Calculated properties

compound, symmetry, system, method, remark, substitution energy [eV]
BiGaO3, Pmc21, "Ge substituting for Bi, 1 in 6", SevenNet-0 (machine-learned potential), -, 0.38
AlV7, R-3m, "Ga at the Al position (Ga_Al), sublattice concentration 1/4", LDA, doubtful: it includes the strain energy of another functional's geometry, -0.13
AlCa4Sn3, C2/c, "Na at the Ca position (NaCa), sublattice concentration 1/16", HSE06, doubtful, 0.92
AlSb, -, "B at the Al position (BAl), sublattice concentration 1/27", PET-OMat-S (machine-learned potential), -, 1.93
Fe4Co3Pd, I4/mmm, "Ni substituting for Co (next to 4 Co and 8 Fe), 1 in 12", r2SCAN, doubtful: it relaxed to a cell whose proportions differ from the given one's by over 8%, 0.45
Zr5Al2Sb, Fmmm, "Pb substituting for Sb, 1 in 4", MACE-MPA-0 (machine-learned potential), -, 1.37
Pb8S6SeTe, P2/m, "Bi substituting for Pb (site 3 of 4), 1 in 16", N12, doubtful: it includes the strain energy of another functional's geometry, 0.83
chalcopyrite BCuS2, -, "Mo at the Cu position (MoCu), sublattice concentration 1/10", r2SCAN+D3(BJ), "doubtful: the run may have ended in a false, metastable or unconverged electronic or spin state", 3.39
body-centered cubic V, -, "Ag substitutional (Ag_V), sublattice concentration 1/54", r2SCAN, doubtful, 0.43
Cu2GeTe3, Cm, "Zn at the Ge position (ZnGe), sublattice concentration 1/5", r2SCAN, -, -0.92
Ca3PtZn8, R-3m, "Cu at the Zn position (CuZn) (6-fold site), sublattice concentration 1/32", PET-OMAD-S (machine-learned potential), -, 0.07
NbB2, P-3m1, "Pb substituting for Nb, 1 in 18", PBEsol, -, 8.32
In2Pd3S2, R-3m, "N at the S position (NS), sublattice concentration 1/8", r2SCAN+rVV10, -, 2.51
ordered In0.6Ga0.4As0.2Sb0.8, C2, "Cd at the Ga position (CdGa) (site 2 of 2), sublattice concentration 1/6", r2SCAN, -, 0.59
AsGa, -, "vanadium at the Ga position, sublattice concentration 1/16", r2SCAN, -, 0.78
Se6Sn2Zr, P-3m1, "P at the Se position (PSe) (site 3 of 3), sublattice concentration 1/24", PET-OMat-S+D3(BJ) (machine-learned potential), -, 1.60
Bi2Na, Fd-3m, "Ge at the Bi position (GeBi), sublattice concentration 1/16", LDA, doubtful, 0.65
ordered In0.125Ga0.375Al0.5As, Cm, "Se at the As position (SeAs) (site 5 of 8), sublattice concentration 1/24", TM, doubtful: it includes the strain energy of another functional's geometry, 0.52
Ca3Ga4Pt4, I-42m, "Al at the Ga position (AlGa), sublattice concentration 1/12", PET-OMat-S (machine-learned potential), -, -0.32
D019 Mg3Y, P6_3/mmc, "Mn at the Mg position (MnMg), sublattice concentration 1/18", HSE06, -, 0.28
pyrite-type N2Pd, -, "As at the N position (AsN), sublattice concentration 1/32", PBEsol, doubtful, 0.97
Ba11Sr3, C2/m, "Ca substituting for Sr (12-fold site), 1 in 6", r2SCAN, -, 0.02
Br3K, R-3m, "Te at the Br position (TeBr) (2-fold site), sublattice concentration 1/24", LDA, -, 1.38
ordered Hf0.5Zr0.5SnSe4, P3m1, "Pb at the Sn position (PbSn) (site 1 of 2), sublattice concentration 1/6", LDA, doubtful: it includes the strain energy of another functional's geometry, 1.04